* all-amorphous ZrO2-on-Al2O3 stack, Zr atom (bonded to 6 O at 1.94 to 2.64 Å; 2.1 Å from the defect's centre; 4.6 Å into the amorphous ZrO2 from the interface) at an O vacancy (charge +1; spin moment 1 μB; 5.7 Å into the amorphous ZrO2 from the interface) in a stack: HSE06 (remark: one small model of the interface) IAO-derived net atomic charge q(Zr) in the ground state 1.48 e